Simulation summary

* Ge(100)-(2×1):H with one H bonded to each Ge of every dimer, band of the antisymmetric Si-C stretch of CH3 bonded to Si (mixed with the rock of CH3 bonded to Si; 2 modes per cell) at the reacting site after the step Ge-H* + SiMe3(NMe2) → Ge-SiMe3* + HNMe2, lateral cell size 1.3 nm²: DFT-PBEsol (remark: the product may have lower forms) mean bond length ⟨r⟩ of the stretching bonds 1.875 Å
* bare cobalt (0001) substrate, band of the symmetric Co-O stretch of O bonded to two Co and Mo (one mode per cell) at the reacting site after the step MoO2Cl2 → MoO2Cl* + Cl*, lateral cell size 0.8 nm²: rev-vdW-DF2 (remark: the product may have lower forms) mean bond length ⟨r⟩ of the stretching bonds 2.053 Å